crystal; space group; method; bulk modulus B [GPa]
Ni2AuCu; P4mm, #99; EAM (force field); 120
InAl3As2Sb2; R3m, #160; PBEsol; 58
PdCu4Zn5; P4/mmm, #123; MACE-MPA-0 (machine-learned potential); 114
Cu3Pd3In2SnSb; Pm; MACE-MPA-0 (machine-learned potential); 88
In5As4Sb; Imm2, #44; PET-OMAD-S (machine-learned potential); 50
Ni3AuInBi; P3m1, #156; PBEsol; 141
Fe7Co; P-6m2, #187; PBEsol; 321
IrCo2Cu2Al5; C2/m, #12; PBEsol; 160